| compound | case | theory | remark | energy required to form the defect in charge state +2 [eV] |
|---|---|---|---|---|
| missing oxygen atom in amorphous In-Ga-Zn oxide with In, Ga and Zn in the atomic ratio 5:1:3 | average over sites, Fermi energy at the conduction band bottom, with respect to ½O₂ | r²SCAN | a learned potential made the glass; not checked against measurements | 2.39 |